ZrO₂ (No. 137) (-1% biaxial strain in the (100) plane) was studied in GGA-PBEsol, where its lowest zone-centre optic mode frequency (negative when imaginary) equals 112.7 1/cm, its mean κ_lat (T = 300 K) equals 6.474 W m-1 K-1, its κL (⊥ c, 300 K) equals 7.238 W m-1 K-1, its phonon thermal conductivity along the c-axis at 300 K equals 4.944 W m-1 K-1 and its direction-averaged lattice contribution to the thermal conductivity at 300 K with every element isotopically pure equals 6.501 W m-1 K-1. Experiment gives unstrained ZrO2 (P42/nmc) a thermal conductivity of 2.3 W/(m K) (TZP ceramic). Experiment gives unstrained ZrO2 (tetragonal, P42/nmc) a thermal conductivity of 3 W/(m K) (ceramic, yttria-stabilised (Y-TZP)). GdGa₃O₆ (No. 146) was studied in MGGAC, where its total magnetic moment per atom equals 0.70 μB per atom. V₂CGe MAX phase (+3.38% shear strain between [1-100] and [11-20]) was studied in r²SCAN, where its nearest-neighbor distance averaged over all atoms equals 2.162 Å, its shortest bond length from V to its first coordination sphere equals 2.016 Å and its longest center-to-vertex distance in the V coordination polyhedron equals 2.055 Å. Within rSCAN, GaAg₃ (No. 221) (remark: doubtful) is found to have a mean carrier speed at the Fermi energy of 11.94 10⁵ m/s. Within LDA, Ba₂TiTaO₆ (No. 123) (remark: doubtful: it includes the strain energy of another functional's geometry) is found to have an E_form of -3.44 eV atom⁻¹. BaMgAl₂Si (No. 44) was studied in WC, where its electronic density of states near the Fermi level (within about 0.2 eV) equals 0.316 states/eV per atom. Within PET-OMAD-S (machine-learned potential), Ca₂Pd₂Ag (No. 71) is found to have an E_form of -0.57 eV atom⁻¹. Within PET-MAD-S 1.6 (machine-learned potential), CsCaScF₆ (No. 174) is found to have a c44 of 42.65 GPa, a Voigt-Reuss-Hill Poisson ratio ν_VRH of 0.329, a polycrystalline longitudinal elastic wave velocity vl of 5.202 km s⁻¹, a S-wave velocity of the polycrystalline material of 2.627 km s⁻¹ and a Debye temperature (elastic) of 366.0 K. CoNiTe₂O₂ (No. 99) (+2.4% biaxial strain in the (001) plane, other dimensions held) was studied in r²SCAN (remark: doubtful; without LO-TO splitting), where its top zone-centre optical mode equals 499 1/cm. Within GGA-PBEsol, AgSn₂Te₃ (No. 71) (+3% uniaxial strain along [010], other dimensions held) is found to have a lowest zone-centre optic mode frequency (negative when imaginary) of -26.70 1/cm. TiRuRhMg (F-43m) was studied in r²SCAN, where its ρ_calc equals 7.920 g/cm³, its nearest-neighbor distance averaged over all atoms equals 2.659 Å, its a-axis lattice constant equals 6.141 Å and its avg. NN distance at the Mg site (8 neighbors) equals 2.659 Å. Within r²SCAN, Ru₄Ni₂AlIn₅ (No. 139) is found to have a lowest zone-centre optic mode frequency (negative when imaginary) of 74.45 1/cm. K₂ZrH₆ (No. 189) was studied in LDA, where its calculated band gap equals 3.40 eV. Within PBEsol+SOC, L21 MnCo₂Ti is found to have a total magnetic moment per atom of 1.24 μB per atom. NiRhAl₂ (No. 160) was studied in GGA-PBEsol, where its c13 equals 89.11 GPa, its c33 equals 334.6 GPa, its c44 equals 66.14 GPa, its Voigt-Reuss-Hill Poisson ratio ν_VRH equals 0.293, its polycrystalline longitudinal elastic wave velocity vl equals 6.119 km s⁻¹ and its S-wave velocity of the polycrystalline material equals 3.309 km s⁻¹. Rb₂AgRhH₆ (No. 164) (-4.5% biaxial strain in the (0001) plane, other dimensions held) was studied in LDA, where its calculated band gap equals 2.12 eV.